Calculated properties

When Na₂Ge(OH)₆ (sodium hexahydroxogermanate(IV)) [R-3] is calculated with r²SCAN+rVV10, the electron band mass is 0.42 m_e.
When Al₆CuRh₅ [Immm] is calculated with r²SCAN, the formation energy per atom is -1.0 eV per atom.
When AuMg₂Zn [P4/mmm] is calculated with r²SCAN, the CIELAB lightness is 95, the a* coordinate in CIELAB color space is 0.00, the CIE b* is 1 and the chroma (C*_ab) is 1.
We ran r²SCAN+rVV10 on K₂NpSbSe₄ [P2/m] and found that its shortest Sb–Se bond length is 2.90 Å, its shortest Np–Se bond length is 2.94 Å and its shortest K–Se bond length is 3.27 Å.
When Co₅NiPt₄ [Pmmm] is calculated with r²SCAN, the Ni local moment is 0.86 μB.
We ran r²SCAN+rVV10 on HgBr₂ (mercury dibromide) [Cmc2₁] and found that its average net Bader charge per Hg atom is 0.72 e and its average net Bader charge per Br atom is -0.36 e.
We ran r²SCAN on AsVZr [I4/mmm] and found that its shear elastic modulus is 73.5 GPa, its E is 189 GPa, its Poisson's ratio is 0.28, its volumetric mass density is 7.14 g/cm³, its K is 145 GPa and its universal anisotropy index A^U is 1.3.
We ran r²SCAN on BaCoPdSb₂ [P4/nmm] and found that its total magnetic moment per atom is 0.0 μB per atom.